compound & space group & method & result \\
\hline
Pb3Bi2S6 & C2/m & r2SCAN+rVV10 & hydrostatic pressure coefficient of the energy gap -70.6 meV/GPa; calculated band gap volume deformation potential 3.57 eV; calculated rate of change of the minimum vertical gap with the natural logarithm of volume 3.57 eV; bulk modulus B 50.6 GPa \\
YMnInSe3 & Cmcm & r2SCAN+rVV10 & hydrostatic pressure coefficient of the energy gap -105 meV/GPa; calculated band gap volume deformation potential 3.05 eV; calculated rate of change of the minimum vertical gap with the natural logarithm of volume 2.47 eV; logarithmic derivative of the magnetic moment with respect to volume 0.07; bulk modulus B 29.0 GPa \\
TlIBr & I4/mmm & r2SCAN+rVV10 & hydrostatic pressure coefficient of the energy gap -37.8 meV/GPa; calculated band gap volume deformation potential 0.56 eV; calculated rate of change of the minimum vertical gap with the natural logarithm of volume 0.23 eV; bulk modulus B 14.9 GPa \\
Ca$_5$CoO$_6$ & C2/m, no. 12 & r2SCAN+U & hydrostatic pressure coefficient of the energy gap -7.8 meV/GPa; calculated band gap volume deformation potential 0.98 eV; calculated rate of change of the minimum vertical gap with the natural logarithm of volume 0.85 eV; logarithmic derivative of the magnetic moment with respect to volume -0.02; bulk modulus B 125 GPa \\
Ca$_6$Te$_5$Se & C2/m, no. 12 & r2SCAN+rVV10 & hydrostatic pressure coefficient of the energy gap -64.7 meV/GPa; calculated band gap volume deformation potential 2.80 eV; calculated rate of change of the minimum vertical gap with the natural logarithm of volume 1.38 eV; bulk modulus B 43.2 GPa \\
6H-perovskite Ba$_3$ZnIr$_2$O$_9$ & - & r²SCAN & hydrostatic pressure coefficient of the energy gap -8.4 meV/GPa; calculated band gap volume deformation potential 1.04 eV; calculated rate of change of the minimum vertical gap with the natural logarithm of volume 1.22 eV; logarithmic derivative of the magnetic moment with respect to volume 0.57; bulk modulus B 124 GPa \\
Bi$_2$SnF$_8$ & C2/m, no. 12 & r²SCAN & hydrostatic pressure coefficient of the energy gap 7.3 meV/GPa; calculated band gap volume deformation potential -0.56 eV; bulk modulus B 77.1 GPa \\
Sr$_5$CrN$_5$ & C2/m, no. 12 & r²SCAN & hydrostatic pressure coefficient of the energy gap 3.1 meV/GPa; calculated band gap volume deformation potential -0.15 eV; calculated rate of change of the minimum vertical gap with the natural logarithm of volume -0.39 eV; bulk modulus B 47.6 GPa \\
MnInCrO4 & Imma & r2SCAN+U & hydrostatic pressure coefficient of the energy gap 10.4 meV/GPa; calculated band gap volume deformation potential -1.67 eV; calculated rate of change of the minimum vertical gap with the natural logarithm of volume -1.34 eV; logarithmic derivative of the magnetic moment with respect to volume 0.17; bulk modulus B 162 GPa \\
Sn2P2S6 & P21/c & r²SCAN & hydrostatic pressure coefficient of the energy gap -237 meV/GPa; calculated band gap volume deformation potential 4.32 eV; calculated rate of change of the minimum vertical gap with the natural logarithm of volume 3.84 eV; bulk modulus B 18.2 GPa \\
Ca$_2$AsPO$_7$ & Cm, no. 8 & r²SCAN & hydrostatic pressure coefficient of the energy gap 59.0 meV/GPa; calculated band gap volume deformation potential -4.94 eV; calculated rate of change of the minimum vertical gap with the natural logarithm of volume -4.95 eV; bulk modulus B 83.7 GPa \\
KCeSiS$_4$ & P2$_1$, no. 4 & r2SCAN+rVV10 & hydrostatic pressure coefficient of the energy gap -1.7 meV/GPa; calculated band gap volume deformation potential 0.04 eV; calculated rate of change of the minimum vertical gap with the natural logarithm of volume 0.02 eV; logarithmic derivative of the magnetic moment with respect to volume 0.06; bulk modulus B 25.3 GPa \\
Cs2RbK2CuSb2 & R-3m & r2SCAN+rVV10 & hydrostatic pressure coefficient of the energy gap 265 meV/GPa; calculated band gap volume deformation potential -4.62 eV; calculated rate of change of the minimum vertical gap with the natural logarithm of volume -5.02 eV; bulk modulus B 17.5 GPa \\
C$_6$H$_5$AsN$_2$S$_2$ & P-1, no. 2 & r2SCAN+rVV10 & hydrostatic pressure coefficient of the energy gap -161 meV/GPa; calculated band gap volume deformation potential 1.85 eV; calculated rate of change of the minimum vertical gap with the natural logarithm of volume 1.64 eV; bulk modulus B 11.5 GPa \\
YbCl2 & Pbca & r²SCAN & hydrostatic pressure coefficient of the energy gap 101 meV/GPa; calculated band gap volume deformation potential -3.71 eV; calculated rate of change of the minimum vertical gap with the natural logarithm of volume -3.70 eV; bulk modulus B 36.6 GPa \\
W2MoTe4Se2 & P3m1 & r2SCAN+rVV10 & hydrostatic pressure coefficient of the energy gap 47.3 meV/GPa; calculated band gap volume deformation potential -1.51 eV; calculated rate of change of the minimum vertical gap with the natural logarithm of volume -1.51 eV; bulk modulus B 31.9 GPa \\
BaAl$_2$Se$_4$ & P4/nbm, no. 125 & r2SCAN+rVV10 & hydrostatic pressure coefficient of the energy gap 11.0 meV/GPa; calculated band gap volume deformation potential -0.36 eV; calculated rate of change of the minimum vertical gap with the natural logarithm of volume -0.05 eV; bulk modulus B 32.4 GPa \\
MgV2O6 & C2/c & r²SCAN & hydrostatic pressure coefficient of the energy gap -6.5 meV/GPa; calculated band gap volume deformation potential 0.38 eV; calculated rate of change of the minimum vertical gap with the natural logarithm of volume 0.11 eV; bulk modulus B 59.0 GPa \\
magnesium orthoborate & R-3c, no. 167 & r²SCAN & hydrostatic pressure coefficient of the energy gap 72.9 meV/GPa; calculated band gap volume deformation potential -7.45 eV; calculated rate of change of the minimum vertical gap with the natural logarithm of volume -7.45 eV; bulk modulus B 102 GPa \\
BaEu$_2$PdO$_5$ & P4/mbm, no. 127 & r²SCAN & hydrostatic pressure coefficient of the energy gap 9.4 meV/GPa; calculated band gap volume deformation potential -1.19 eV; calculated rate of change of the minimum vertical gap with the natural logarithm of volume -1.19 eV; logarithmic derivative of the magnetic moment with respect to volume 0.21; bulk modulus B 127 GPa \\
Ba$_3$WO$_5$Cl$_2$ & Cmcm, no. 63 & r²SCAN & hydrostatic pressure coefficient of the energy gap 16.2 meV/GPa; calculated band gap volume deformation potential -0.75 eV; calculated rate of change of the minimum vertical gap with the natural logarithm of volume -0.79 eV; bulk modulus B 46.3 GPa \\
C$_{14}$H$_{12}$O$_5$ & P-1, no. 2 & r2SCAN+rVV10 & hydrostatic pressure coefficient of the energy gap -70.7 meV/GPa; calculated band gap volume deformation potential 0.85 eV; calculated rate of change of the minimum vertical gap with the natural logarithm of volume 1.05 eV; bulk modulus B 12.0 GPa \\
C$_2$H$_7$MnO$_8$P & P2$_1$/c, no. 14 & r2SCAN+U+rVV10 & hydrostatic pressure coefficient of the energy gap -87.8 meV/GPa; calculated band gap volume deformation potential 3.44 eV; calculated rate of change of the minimum vertical gap with the natural logarithm of volume 3.41 eV; logarithmic derivative of the magnetic moment with respect to volume 0.01; bulk modulus B 39.2 GPa \\
CH$_3$NH$_3$AsO$_2$·H$_2$O & P2$_1$, no. 4 & r2SCAN+rVV10 & hydrostatic pressure coefficient of the energy gap 21.0 meV/GPa; calculated band gap volume deformation potential -0.45 eV; calculated rate of change of the minimum vertical gap with the natural logarithm of volume -0.29 eV; bulk modulus B 21.7 GPa \\